{"compound": "vacancy-ordered double perovskite potassium hexabromoplatinate(IV)", "space_group": "Fm3̄m", "system": "at 2 GPa", "method": "GGA-PBEsol", "remark": "doubtful", "directionally averaged hole effective mass (harmonic mean) [mₑ]": 0.905}